Calculated properties

At the PBEsol level, B19′ NiTi ([100] axis strained by +2%, remaining dimensions unchanged) (remark: without LO-TO splitting) shows a highest phonon wavenumber at q = 0 (without LO–TO splitting) of 246 1/cm.